Formula; Space group; System; Theory; Result
trigonal NbVW; P-3m1; [0001]–[1-100] shear strain: +3.6%; HSE06; "near-Fermi-level density of states (DOS, window half-width ≈ 0.2 eV) 0.813 states/eV per atom; energy relative to the unstrained structure 2.003 meV per atom; stress in shear 1.464 GPa"
tetragonal SrPtSi3; I4mm; -; AM05; volume 18.2 Å^3/atom